W₃PbCs₂O₁₂ (space group R32, No. 155) by r²SCAN -> B_0 92 GPa
Ruddlesden-Popper SnBa₂O₄ by r²SCAN -> B_0 110 GPa
Lu₃Ba₃H₂O₆F (space group C2, No. 5) by r²SCAN -> B_0 99 GPa
BaIrSi (space group P4/nmm) by GGA-PBEsol -> B_0 32 GPa
Hf₂CS₂ (space group P-3m1, No. 164) by r²SCAN -> B_0 44 GPa
Be₂MgTe₂Se (space group P3m1, No. 156) by r2SCAN+rVV10 -> B_0 57 GPa
SnHgAg₂Se₃S (space group Cm, No. 8) by r2SCAN+rVV10 -> B_0 41 GPa
Ga₃NiCa (space group I4mm, No. 107) by r²SCAN -> B_0 79 GPa
Pd₁₅CaNa₄ (space group P4/mmm, No. 123) by r²SCAN -> B_0 110 GPa
MgZn4O5 (space group I-4) by r²SCAN -> B_0 144 GPa
SnHf₁₀O₂₁ (space group P-1, No. 2) by GGA-PBEsol -> B_0 169 GPa
OsCo₂Ta₃N (space group Fd-3m, No. 227) by r²SCAN -> B_0 284 GPa